Simulation summary

TASK run on C_O point defect close to the interface of amorphous SiO2 on amorphous InGaZnO4, 1.7 Å into the amorphous InGaZnO4 from interface 1 (remark: one site in one model; the glass itself may hold the carrier; includes a wider rearrangement of the stack; an unsure charge correction; the same calculation in HSE06 missed its lab check) finished: (+4/+2) charge transition level above the VBM of amorphous InGaZnO4 = 2.13 eV
r2SCAN+rVV10 run on clean Cu2O(111) surface, surface Cu atom (bonded to O, and to Cl of the adsorbate; 0.6 Å below the adsorbate-free surface's top heavy atom) beside intact adsorbed SiMe3Cl, coverage 0.81 per nm² (remark: another termination may be more stable; the surface is metastable, as it has a lower form; includes a rearrangement of the slab; at best metastable, as a reacted form is lower) finished: Cu-O bond distance = 1.88 Å, interatomic distance of the Cu-Cl bond (substrate to adsorbate) = 2.21 Å
rev-vdW-DF2 run on the reaction Mo(cyclo[CCHCHCHCH])(Cp)* → Mo(Cp)* + cyclo[CCHCHCHCH]* on Mo/Si-terminated tetragonal MoSi2(110) (remark: this method missed its lab check; an adsorbate's ring lies on the surface, and has nearly left its metal; the saddle has no imaginary mode on a rigid slab) finished: transition-state energy relative to the adsorbed reactant = 0.82 eV
DFT-r2SCAN run on amorphous In-Ga-Zn oxide (In:Ga:Zn = 10:1:1), O atom (bonded to 2 In, 1 Ga and 1 Zn; 3.16 Å from the defect) at an O vacancy (charge 0; the missing O was bonded to 2 In and 1 Ga; nearest metals In at 1.7 Å, Ga at 1.8 Å, In at 2.6 Å, Zn at 3.7 Å and Ga at 3.8 Å) (remark: such values missed their lab check; a learned potential made the glass) finished: ¹⁷O NMR quadrupolar coupling parameter C_Q = -2.84 MHz, quadrupole asymmetry parameter η = 0.21
LAK on r2SCAN geometries run on 3C-SiC:Ti (F-43m, [Ti] = 3.0×10²¹ cm⁻³, 6.25% of C sites), periodic array of neutral dopants, at the undoped r2SCAN lattice, site symmetry 3m, no spin-orbit coupling (remark: not checked against measurements; the conduction band edge is ill-defined) finished: shift of the lowest split CBM level upon doping = -0.937 eV, spectral weight (split conduction band edge, lowest level) = 31 %, ΔE of the second-lowest split CBM level (doped minus undoped) = 0.335 eV, spectral weight of the second-lowest sublevel of the split CBM = 47 %
r2SCAN+rVV10 run on free-standing (0001) film of hexagonal La2O3, space group P-3m1, 6 cation layers thick, indexed on a 3.9 × 3.9 × 6.1 Å cell, 2×2 cell, bare, doped with 1 Lu for La per 53 Å² cell, dopants in the outermost cation layer (remark: not checked against measurements) finished: layer-resolved mean bond-vector change on doping, cation layer 1 from the dopant side = 0.26 Å, layer-resolved mean bond-vector change on doping, cation layer 2 from the dopant side = 0.18 Å, layer-resolved mean bond-vector change on doping, cation layer 3 from the dopant side = 0.06 Å, layer-resolved mean bond-vector change on doping, cation layer 4 from the dopant side = 0.04 Å, layer-resolved mean bond-vector change on doping, cation layer 5 from the dopant side = 0.02 Å, layer-resolved mean bond-vector change on doping, cation layer 6 from the dopant side = 0.03 Å
DFT-HSE06 run on rutile SnO2 [P42/mnm], tantalum at the tin position paired with gallium at the tin position (Ta(Sn)–Ga(Sn)), in its lowest form at each charge (remark: the supercell may bias an open shell's anisotropy; not checked against measurements) finished: thermodynamic transition level ε(+1/0) relative to the valence band maximum at a hydrostatic volumetric strain of -1.5% = 0.314 eV, thermodynamic transition level ε(+1/0) relative to the valence band maximum at a hydrostatic volumetric strain of +1.5% = 0.366 eV, (+1/0) charge transition level above the VBM at -2% biaxial strain in the (001) plane = 0.312 eV, (+1/0) charge transition level above the VBM at +2% biaxial strain in the (001) plane = 0.377 eV, (+1/0) charge transition level above the VBM at -1% strain under uniaxial stress along [100] = 0.340 eV, (+1/0) charge transition level above the VBM at +1% strain under uniaxial stress along [100] = 0.346 eV
RPBE//rev-vdW-DF2 run on the reaction BH3* → BH2* + H* on Rh(211) precovered with 10.3 B per nm², 1.07 nm² cell finished: transition-state energy relative to the adsorbed reactant = 0.24 eV, reverse activation barrier from the separately adsorbed products = 0.67 eV, ETS relative to the gas-phase reactant = -1.71 eV, change in apparent activation energy relative to the clean surface, both measured from the gas phase = 0.30 eV
r2SCAN on r2SCAN+rVV10 geometries run on fluorine-passivated anatase TiO2(101), 5.2 terminal + 5.2 bridging F per nm², intact adsorbed MeOH, coverage 0.86 per nm² finished: ΔVL on adsorption with respect to the adsorbate-free substrate = -0.88 eV
DFT-HSE06 run on interface-adjacent O vacancy in the SiO2/4H-SiC(1-100) heterostructure, 4.4 Å into the amorphous SiO2 from interface 1, at a site bonded to 2 Si, Fermi level at the VBM of 4H-SiC, against O2 molecules (remark: one site in one model; not checked against measurements) finished: formation energy, charge state +2 = 3.78 eV, formation energy, charge state +1 = 4.97 eV, formation energy, charge state 0 = 5.00 eV
HISS run on interstitial oxygen in amorphous gallium zinc oxide (Ga:Zn = 1:2) (remark: a learned potential made the glass; not checked against measurements; it may sooner change its charge at most sites; a lower hop is often missed) finished: standard deviation over sites of the lowest single-hop barrier (charge 0, the O-O bond passes to another pair of O) = 0.39 eV
DFT-r2SCAN run on amorphous Ga-Zn oxide (Ga:Zn = 5:1), O atom (bonded to 3 Ga; 1.69 Å from the defect) at an O vacancy with one H 4.0 Å away (charge +1; as H on metal; the missing O was bonded to 3 Ga; the metals nearest to the vacant site are Ga at 1.7 Å, Ga at 2.1 Å, Ga at 2.4 Å, Ga at 3.0 Å and Ga at 3.4 Å) (remark: such values missed their lab check; a learned potential made the glass; includes a lasting rearrangement of the glass) finished: ¹⁷O NMR quadrupolar coupling parameter C_Q = 6.70 MHz, quadrupole asymmetry parameter η = 0.43